First-principles data

LaBaTe4 (space group No. 12) / r²SCAN+rVV10 / one-dimensional rms displacement of Ba atoms at 298 K: 0.117 Å / one-dimensional rms displacement of La atoms at 298 K: 0.106 Å / one-dimensional rms displacement of Te atoms at 298 K: 0.117 Å